{"formula": "chalcopyrite copper gallium ditelluride", "xc": "DFT-PBEsol", "V/N [Å3/atom]": 27}
{"formula": "Li₂SbNbO₆", "sg": "R3̄, no. 148", "xc": "DFT-HSE06", "calculated bandgap [eV]": 4.4}
{"formula": "HgBaAs", "sg": "P6₃/mmc, no. 194", "xc": "DFT-PBEsol", "V/N [Å3/atom]": 29}
{"formula": "SiGeO₄", "sg": "Cmmm, no. 65", "xc": "rigid-ion Morse (force field)", "bulk modulus B0 [GPa]": 295}